Calculated properties

Crystal & Space group & System & Theory & Remark & Result \\
\hline
isolated Au adatom on Mo(110) under 1.5% biaxial compressive strain & - & - & transition-state theory on PBEsol with r²SCAN+rVV10's prefactor & not checked against measurements & per-path rate constant for hopping in the lowest-barrier direction at 25 °C 5.9e+07 s⁻¹; per-path rate constant for hopping in the lowest-barrier direction at 100 °C 3.7e+08 s⁻¹; per-path rate constant for hopping in the lowest-barrier direction at 250 °C 3e+09 s⁻¹; per-path rate constant for hopping in the lowest-barrier direction at 400 °C 9.7e+09 s⁻¹ \\
V_O near the a-HfO$_{2}$/a-InGaZn$_{4}$O$_{7}$ interface & - & 0.6 Å from interface 1 on the amorphous InGaZn$_{4}$O$_{7}$ side & HISS & one site in one model; one charge is only metastable; the defect moves or rebonds away from this site; a lower state of another sort isn't counted; a lower structure may be missing; the same calculation in HSE06 missed its lab check & +2/+1 CTL referenced to the VBM of amorphous InGaZn$_{4}$O$_{7}$ 4.60 eV \\
GaN(0001) (0.75 ML NH$_{2}$ + 0.25 ML NH$_{3}$, occupying all Ga top sites) & - & etch step *Ga + *NH2 + HI(g) → *Ga-I + NH3(g) (HI turning NH2 into NH3), 1.05 nm^2 surface supercell & transition-state theory on RPBE//r²SCAN+rVV10 & not checked against measurements; a higher saddle may lie on the way; the polar slab has an unscreened field; the saddle covers only a later part of the step; the saddle may be that of another motion & log10 of the rate per vacant site in s⁻¹ for barrier crossing from the gas phase, 1 Torr and 25 °C -9.2; log10 of the rate per vacant site in s⁻¹ for barrier crossing from the gas phase, 1 Torr and 250 °C -4.8; log10 of the rate per vacant site in s⁻¹ for barrier crossing from the gas phase, 1 Torr and 600 °C -2.5; log10 of the rate constant of crossing the barrier in s⁻¹ from the start of the path, 25 °C -5.5; log10 of the rate constant of crossing the barrier in s⁻¹ from the start of the path, 250 °C 2.0; log10 of the rate constant of crossing the barrier in s⁻¹ from the start of the path, 600 °C 5.9 \\
HfN & Fm$\bar{3}$m, no. 225 & niobium on a hafnium site at a coherent twin boundary on (111) passing through the cation plane & RPBE on r²SCAN geometries & not checked against measurements; the reference site may not be converged & E$_{seg}$ at the site nearest the fault plane, negative for binding 0.078 eV \\
A-type La$_{2}$O$_{3}$ & - & complex of Y replacing La and Al replacing La ($\mathrm{Y_{La}}$–$\mathrm{Al_{La}}$), charge +1, spin 1/2, about C1 symmetry, nucleus: La with 7 O at 2.33 to 3.17 Å, 3.17 Å from the atom with the most spin & r²SCAN on HSE06 geometries & a lower, rearranged state exists; the isotropic part lacks core polarization & isotropic hyperfine constant a$_{iso}$ of ¹³⁹La -9.12 MHz; axial component T of the ¹³⁹La A-tensor (A∥ = a$_{iso}$ + 2T) 2.08 MHz \\
single Sc dopant replacing a host atom 2.2 Å under the Ti(0001) surface & - & - & RPBE on rescaled rev-vdW-DF2 geometries & the same calculation in rev-vdW-DF2 missed its lab check on pure metals; magnetic, but relaxed without spin & substitutional formation energy E$_{form}$ (Sc supplied by solid scandium, Ti removed to solid titanium) 0.37 eV; E$_{seg}$ (vs. equivalent site 4.5 Å deep, negative when this site is preferred) 0.13 eV \\
HfZrO$_{4}$ & Pc, no. 7 & C replacing O ($\mathrm{C_{O}}$), on the O site with 2 Hf + 2 Zr neighbours at a mean 2.19 Å, and after electron capture on the O site with 2 Hf + 2 Zr neighbours at a mean 2.19 Å, net spin 0 μB at charge +4 and 1 μB at charge +3, metastable at charge +3 & HISS & it has rearranged away from the named sites; the carrier changes its orbital on the way; from an extrapolated curve; such barriers missed their lab check, and real ones can be far lower & classical electron-capture energy barrier from the crossing of the configuration-coordinate curves, initial charge +4 0.02 eV \\
amorphous 10:1:1 indium-gallium-zinc oxide & - & O atom (bonded to 3 In; 2.69 Å from the defect) at interstitial H (charge +1; as a hydroxyl; nearest metals In at 2.4 Å, In at 2.6 Å, In at 2.7 Å, In at 2.8 Å and In at 3.1 Å) & HSE06 on r²SCAN geometries & such values missed their lab check; a learned potential made the glass & ¹⁷O quadrupole coupling constant (C_Q) 4.66 MHz \\